the gas-phase protolysis Si(CH3)2(N(CH3)2)(OH) + H2O → Si(CH3)(N(CH3)2)(OH)2 + CH4
functional: PBE0-D3(BJ)//ωB97X-D3(BJ)
remark: the same calculation in ωB97M-V missed its lab check on activation energies
298 K activation enthalpy for the singlet channel measured from the separated-reactant asymptote: 163.4 kJ/mol